Calculated properties

formula & symmetry & system & functional & theoretical band gap [eV] & lab value \\
\hline
Cu$_{12}$AgNiGe$_2$ & Imm2 & (001) plane strained biaxially by -3.6% & DFT (PBEsol) & 0.00 & - \\
C6H5ClN2 & P-1 & - & DFT-LDA & 2.31 & - \\
Ga$_2$Ag$_2$Y & I4/mmm & at 5 GPa & HSE06 hybrid DFT & 0.00 & - \\
CdBaPCl & R3m & - & HSE06 hybrid DFT & 1.98 & - \\
NbZr$_5$Si$_4$ & P4/m & - & DFT (PBEsol) & 0.00 & - \\
In$_2$Au$_2$CaSr & P-3m1 & - & r2SCAN meta-GGA & 0.00 & - \\
ZrO2 & R-3m & - & HSE06+D3(BJ) & 5.46 & ZrO2 (phase not stated): band gap = 5.6 eV \\
Si$_9$C$_7$ & P3m1 & fixed Ge$_9$C$_7$ cell & HSE06 hybrid DFT & 0.00 & - \\